[PBEsol] Al3Au4 [I4/mmm, No. 139]: E_form = -0.40 eV/atom
[LDA] TlK2AsCl6 [R3, No. 146]: E_form = -1.50 eV/atom
[LDA] Al2InP2As [Imm2, No. 44]: E_form = -0.44 eV/atom
[r2SCAN-L] MoTaN [P4/nmm, No. 129]: E_form = -0.84 eV/atom
[rSCAN] RhWTi2 [P4/mmm, No. 123]: E_form = -0.48 eV/atom
[rVV10] MgSiS3 [R-3, No. 148]: E_form = -0.94 eV/atom
[r2SCAN] TlSrO6I [P312, No. 149]: E_form = -1.23 eV/atom
[OFR2] AlIrHfCa [F-43m, No. 216]: E_form = -0.46 eV/atom
[r2SCAN] Ba3MgO4 [Cmmm]: E_form = -2.52 eV/atom
[HSE06] BaF2 [P-62m] (remark: doubtful: it includes the strain energy of another functional's geometry): E_form = -4.00 eV/atom [observed: BaF2 (Fm-3m): formation enthalpy = -286 kcal/mol, or -4.134 eV/atom (298 K)]
[SOGGA] Al2Ni2ScLa [P-3m1, No. 164]: E_form = -0.47 eV/atom
[LDA] ordered In0.5Al0.5Se [C2/m, No. 12] (remark: doubtful: it includes the strain energy of another functional's geometry): E_form = -0.58 eV/atom
[LDA] Ge3Bi2SeTe5 [R3m, No. 160]: E_form = -0.11 eV/atom
[WC] In2AuLaSi [Imm2, No. 44] (remark: doubtful: it includes the strain energy of another functional's geometry): E_form = -0.41 eV/atom
[HSE06] ordered HgGe0.5Si0.5As2 [I-4, No. 82]: E_form = -0.05 eV/atom
[r2SCAN] LuSi [Cmcm]: E_form = -0.86 eV/atom